Calculations on interstitial Cu at the (11-21) twin boundary in WC-type TaN (most stable site, one solute atom per 0.66 nm²) with r2SCAN yield a nearest N neighbor distance of the Cu solute of 1.78 Å, a nearest Ta neighbor distance of the Cu solute of 2.43 Å, a Bader charge of the copper solute of 0.12 e, a Hirshfeld-partitioned magnetic moment of solute Cu of 0.00 Bohr magnetons and a volume of the Voronoi polyhedron around the Cu solute of 11.2 Å3.